Calculated properties

r2SCAN-D4/SMD//B3LYP-D4 run on the aqueous cleavage of the Si-N bond of Si(NH2)(OH)2-NHSiH3 (a cluster model of silicon nitride) by HF2⁻ with NH4⁺, 3 further explicit waters, etchant at 1 mol/L, its parts already together, associative path (remark: this method missed its lab check) finished: free energy of the pre-reaction complex with respect to the isolated reactants at 25 °C = -14.7 kJ/mol, Gibbs free energy of the first transition state (Si-F bond formation) relative to the separated reactants at 25 °C = 14.7 kJ/mol, ΔG(INT1, adduct) at 25 °C relative to separated reactants = -38.1 kJ/mol, ΔG(separated reactants → TS2) at 25 °C (H transfer) = 0.3 kJ/mol, Gibbs free energy change from the separated reactants to the second intermediate, an adduct, at 25 °C = -15.8 kJ/mol, Gibbs free energy of TS3 (H transfer) relative to the separated reactants at 25 °C = -8.2 kJ/mol